Q: What does PBEsol give for a neutral missing Pd atom (site 1 of 2) in tetragonal NiPd3S4 [P4_2/m] (32-atom supercell, elemental reference states)?
A: The E_f is 2.34 eV.

Task: estimate the PBEsol result for a (0001) surface slab of Sn3Cu2 (with a thickness of about 13 Å).
Answer: work function φ 4.18 eV

Task: estimate the r²SCAN result for tetragonal AgMg2BaGe [I4mm].
Answer: DOS within ~0.4 eV of E_F 0.420 states/eV per atom

Task: estimate the r2SCAN+rVV10 result for the (110) cubic LaOH surface [F-43m] (9.9 Å slab).
Answer: electron affinity (EA) 0.95 eV

Q: What does AM05 give for the (010) orthorhombic VZr2CN2 surface [Imm2] (4.5 Å slab) (remark: doubtful: it includes the strain energy of another functional's geometry)?
A: The E_surf is 1.48 J m-2.

Task: estimate the r2SCANh result for a Cu atom occupying a Pt lattice site in cubic PtSrBa [F-43m] (1 in every 8 substituted) (remark: doubtful).
Answer: net spin magnetization integrated over the cell 3 μB

Task: estimate the HSE06 result for Pt substituting for Ti in TiS3 [P21/m] (1 in 8) (remark: doubtful: it includes the strain energy of another functional's geometry).
Answer: substitution energy 4.49 eV

Q: What does r²SCAN give for a neutral Ge-on-V antisite in VCoGe [F-43m] (24-atom cell)?
A: The net spin magnetization integrated over the cell is 1 μB and the largest on-site spin moment is 0.148 μB.

Q: What does LDA give for a neutral missing Ca atom (next to 9 Ca and 3 Mg) in hexagonal MgCa5 [P-62m] (supercell of 36 atoms)?
A: The DOS within ~0.4 eV of E_F is 1.178 states/eV per atom.

Q: What does HSE06 give for the (11-20) surface of Hf3ZrBi2As2 [P3m1] (9.8 Å film) (remark: doubtful: it includes the strain energy of another functional's geometry)?
A: The E_surf is 1.40 J m-2.

Task: estimate the HSE06 result for a (110) surface slab of Pd5ZrCa4 (t_film ≈ 10 Å, surface ∥ parent {110}_cubic, outermost Ca → La).
Answer: work function φ 2.90 eV

Q: What does PBEsol give for the (110) tetragonal HfY4N5 surface [I4/m] (5.3 Å slab)?
A: The work function φ is 2.29 eV.

Task: estimate the PBEsol result for a neutral Al vacancy in Ga3AlSb4 [Amm2] (32-atom cell, from the pure elements).
Answer: E_f 2.00 eV

Task: estimate the r²SCAN result for Ga substituting for B in PdNi2B [Cmcm] (1 in 6).
Answer: length of lattice vector a 3.074 Å, lattice constant b 8.325 Å, c 6.689 Å, mean dopant-site bond length (CN = 9) 2.365 Å and relative change in volume per atom 4.254 %

Q: What does mBEEF give for the (11-20) rhombohedral AlHf6N surface [R-3] (8.3 Å slab)?
A: The work function φ is 3.65 eV.

Q: What does SevenNet-l3i5 (machine-learned potential) give for a neutral H interstitial in tetragonal GaFeMn2 [P4/mmm] (32-atom supercell, elemental reference states)?
A: The E_f is -0.86 eV.